DFT results

formula & symmetry & functional & result \\
\hline
AuAsTe$_2$ & P2 & r2SCAN+rVV10 & mean electron effective mass 0.33 electron masses \\
ZrRhCuSn & F-43m & r2SCAN & permittivity at 633 nm (ε1) 8.9; permittivity at 633 nm (ε2) 16 \\